Simulation summary

Formula; Symmetry; Case; Method; Result
CsAuTe; Pmma; gap: HSE06, wavelength: 589, thickness: 500; r²SCAN+rVV10 with independent particles and HSE06's gap, at long wavelengths; "long-wave refractive index by independent particles 2.45; long-wave birefringence by independent particles 0.584"
Ta5Fe3Os2Sb5; Imm2; -; GGA-PBE; calculated band gap 0.7 eV
BaSi(BO3)2; C2/c; -; r²SCAN; "density 3.46 g/cm³; cohesive energy 6.50 eV/atom"
CrThSe3; Pnma; -; r²SCAN; "largest atomic moment 3.46 μB; magnetisation 0.39 T; lead of parallel spins over the best other order 7 meV per magnetic atom"